{"compound": "oxidative addition RhCl3(g) + H2O(g) → RhH(OH)Cl3(g)", "method": "ωB97X-D3(BJ)", "remark": "a ground state's spin is unsure", "q_Hirshfeld(Rh) in the first reactant [e]": 0.47}
{"compound": "the gas-phase oxidative addition RhCl(PF3) + H2S → RhH(SH)Cl(PF3)", "method": "ωB97X-D3(BJ)", "q_Hirshfeld(Rh) in the first reactant [e]": 0.35, "S–H bond length (reacting bond, second reactant) [Å]": 1.34, "BO_Mayer(S–H) of the reacting bond in reactant 2": 0.99, "charge on the sulfur centre in the second reactant by Hirshfeld partitioning [e]": -0.13}
{"compound": "the gas-phase oxidative addition Rh(EtCp) + CH3OH → RhH(CH3O)(EtCp)", "method": "ωB97X-D3(BJ)", "q_Hirshfeld(Rh) in the first reactant [e]": 0.23, "O–H bond length (reacting bond, second reactant) [Å]": 0.96, "BO_Mayer(O–H) of the reacting bond in reactant 2": 0.98, "charge on the oxygen centre in the second reactant by Hirshfeld partitioning [e]": -0.26}
{"compound": "gas-phase oxidative addition Rh(hfac)(CO)2 + HCl → RhH(hfac)Cl(CO)2, hfac = 1,1,1,5,5,5-hexafluoropentane-2,4-dionate", "system": "hfac: hexafluoroacetylacetonate", "method": "ωB97X-D3(BJ)", "q_Hirshfeld(Rh) in the first reactant [e]": 0.25, "Cl–H bond length (reacting bond, second reactant) [Å]": 1.28, "BO_Mayer(Cl–H) of the reacting bond in reactant 2": 0.99, "charge on the chlorine centre in the second reactant by Hirshfeld partitioning [e]": -0.13}